Calculated properties

Q: What does r²SCAN on HSE06 geometries give for As on N's site in wurtzite GaN (space group P63mc) (charge +1, spin 1/2, about C1 symmetry, nucleus: Ga with 3 N at 1.91 to 1.93 Å and 1 As at 2.31 Å, 2.31 Å from the atom with the most spin)?
A: The quadrupole coupling eQVzz/h of ⁶⁹Ga is 24.1 MHz and the net spin on the atom (in its Voronoi cell) is 0.023 electrons.

Q: What does HSE give for a Hf atom occupying an In lattice site next to a vacancy on the Ga sublattice (HfIn–VGa) in IGZO (space group P2/m, No. 10) (Ga and Zn ordered in rows, charge -1, spin 1/2, on the In site with 6 O at a mean 2.19 Å, about C1 symmetry, nucleus: Ga with 5 O at 1.80 to 2.17 Å, 2.17 Å from the atom with the most spin)?
A: The quadrupole coupling eQVzz/h of ⁶⁹Ga is -21.1 MHz, the field-gradient asymmetry η is 0.33, the net spin on the atom (in its Voronoi cell) is -0.005 electrons, the net s spin on the atom (in its PAW sphere) is -0.003 electrons and the net p spin on the atom (in its PAW sphere) is -0.005 electrons.

Task: estimate the PBEsol on HSE06 geometries result for a Cr atom occupying a Ga lattice site (CrGa) in beta-gallia (charge +1, spin 1, on the Ga site with 6 O at a mean 2.00 Å, about Cs symmetry, nucleus: Ga with 4 O at 1.82 to 1.89 Å, 3.32 Å from the atom with the most spin, mean of 2 alike).
Answer: quadrupole coupling eQVzz/h of ⁶⁹Ga 22.6 MHz and net spin on the atom (in its Voronoi cell) 0.005 electrons

Task: estimate the PBEsol on HSE06 geometries result for a Ga atom occupying a Si lattice site next to interstitial H (Ga<sub>Si</sub>–H<sub>i</sub>) in low quartz (silicon dioxide) (charge +1, spin 1/2, about C1 symmetry, nucleus: Ga with 4 O at 1.74 to 1.92 Å, part of the defect, 1.91 Å from the atom with the most spin) (remark: HSE06, which gave the structure, may spread the hole too far).
Answer: quadrupole coupling eQVzz/h of ⁶⁹Ga -48.0 MHz and net spin on the atom (in its Voronoi cell) -0.004 electrons

Task: estimate the PBEsol on HSE06 geometries result for Ga on In's site next to a vacancy of In in bixbyite In2O3 (space group Ia-3) (charge 0, spin 1/2, on the In site with 6 O at a mean 2.19 Å and the In site with 6 O at a mean 2.19 Å, about C1 symmetry, nucleus: Ga with 5 O at 1.88 to 2.12 Å, part of the defect, 3.3 Å from the atom with the most spin).
Answer: quadrupole coupling eQVzz/h of ⁶⁹Ga -13.4 MHz and net spin on the atom (in its Voronoi cell) 0.000 electrons